First-principles data

Calculations on the decomposition of surface-bound CH2CHCH2 to surface-bound CH2CHCH and hydrogen adatom on Ir(111) with harmonic transition-state theory on optB88-vdW//rev-vdW-DF2 (remark: the same calculation in rev-vdW-DF2 missed its lab check on barriers) yield a log10 of the forward rate constant in s⁻¹ at 200 °C of 7.3, a log10 of the forward rate constant in s⁻¹ at 300 °C of 8.2, a log10 of the forward rate constant in s⁻¹ at 400 °C of 8.8 and a base-10 logarithm of the per-site reverse rate constant in s⁻¹ at 300 °C and unit coverages of 7.5.

With DFT-r2SCAN, we obtain for TaN (P-6m2, No. 187) (WC-type, uniaxial tension along [10-10], other stress components relaxed) an ε_trans (⊥ load, ⊥ [-12-10]) at ε_axial = +1% of -0.1 %, an ε_trans (⊥ load, ⊥ [-12-10]) at ε_axial = +2.5% of -0.3 %, an ε_trans (⊥ load, ⊥ [-12-10]) at ε_axial = +5% of -0.6 %, an ε_trans (⊥ load, ⊥ [-12-10]) at ε_axial = +7.5% of -0.9 %, an ε_trans (⊥ load, ⊥ [-12-10]) at ε_axial = +10% of -1.1 % and an ε_trans (⊥ load, ⊥ [-12-10]) at ε_axial = +12.5% of -1.3 %.

Calculations on interstitial O at the coincidence interface of Si-terminated CoSi2(111) with bcc Ta(110) (one solute atom per 1.22 nm², matched at 5:8 surface cells, rotated by 24.7°, Ta strained by 0.5% and -1.5%) with DFT-PBEsol (remark: the same calculation in r2SCAN missed its lab check; an idealized interface, with no sites tried inside the Ta; the conductor would break within itself first) yield a ΔW_sep per solute atom (Rice-Wang), solute on the Ta fracture surface, negative for embrittlement of -1.33 eV.

With DFT-r2SCAN, we obtain for an O atom (bonded to 2 In and 1 Ga; to 3 In and 1 Ga without the defect; 2.74 Å from the defect) at interstitial H (charge -1; as a hydroxyl; nearest metals Ga at 2.4 Å, Ga at 2.5 Å, In at 2.7 Å, Ga at 2.8 Å and In at 3.0 Å) in amorphous oxide of In and Ga in the atomic ratio 3:1 (remark: such values missed their lab check; a learned potential made the glass; it may ionize in a larger cell; metals trap two of the electrons, and in HSE06 such forms are almost never as stable as charge +1; includes a lasting rearrangement of the glass) a ¹⁷O quadrupole coupling C_Q (eQV_zz/h) of -3.77 MHz and an electric-field-gradient (EFG) asymmetry η of 0.74.